compound; space group; case; method; result
Al11NiTi4; P4mm; Si at the Al position (site 3 of 7), dopant: Si, 4.55%; DFT (PBE); "cell length a 3.882 angstrom; c lattice constant 16.34 angstrom; average bond length at the dopant site (12 nearest neighbors) 2.794 angstrom; atomic volume change ΔΩ/Ω_0 -0.707 %"
wurtzite ZnO; P6_3mc; N at the O position, dopant: N, 25%; DFT (PBEsol); "cell length a 3.197 angstrom; c lattice constant 5.318 angstrom; average bond length at the dopant site (4 nearest neighbors) 1.958 angstrom; atomic volume change ΔΩ/Ω_0 -0.776 %"
AlInCu2O4; P-3m1; -; DFT (PBEsol); "cell length a 3.069 angstrom; c lattice constant 11.54 angstrom"
SnSi3; R3m; Bi at the Si position (next to 4 Si), dopant: Bi, 16.7%; DFT (PBEsol); "cell length a 4.140 angstrom; c lattice constant 21.21 angstrom; average bond length at the dopant site (4 nearest neighbors) 2.741 angstrom; atomic volume change ΔΩ/Ω_0 12.44 %"
Co2CuAg; P-6m2; -; DFT (PBEsol); "cell length a 2.580 angstrom; c lattice constant 17.24 angstrom"
Ta2HfC3; P-3m1; -; DFT (PBEsol); "cell length a 3.178 angstrom; c lattice constant 7.777 angstrom"
TiHfCSi; Pmc2_1; B at the C position, 1/8 substitution; DFT (PBE); "cell length a 3.333 angstrom; unit-cell edge length b 4.827 angstrom; c lattice constant 6.623 angstrom; average bond length at the dopant site (2 nearest neighbors) 2.086 angstrom; atomic volume change ΔΩ/Ω_0 0.530 %"
NiCoSi2; Pmmm; Ir at the Co position, -3.6% biaxial strain in the (100) plane, 1/8 doping; DFT (PBEsol); "cell length a 2.673 angstrom; unit-cell edge length b 3.043 angstrom; c lattice constant 5.345 angstrom; average bond length at the dopant site (14 nearest neighbors) 2.603 angstrom; atomic volume change ΔΩ/Ω_0 2.499 %"